Task: estimate the r2SCAN result for neutral antisite silicon on the tin sublattice (site 4 of 4) in trigonal Sn₄Si₃Ge₅ [P3m1, trigonal] (36-atom simulation cell, with respect to the elemental phases).
Answer: formation energy -0.03 eV

Q: What does r2SCAN give for cubic Cu₃NiSe₄ [P-43m, cubic] (remark: doubtful)?
A: The Poisson's ratio (Hill average) is 0.303.